Task: estimate the GGA-PBEsol result for AuMgP in #194 (at p = 8 GPa).
Answer: atomic volume 16.4 Å^3/atom

Task: estimate the GGA-PBEsol result for La3CuSnSe7 in P63.
Answer: atomic volume 25.4 Å^3/atom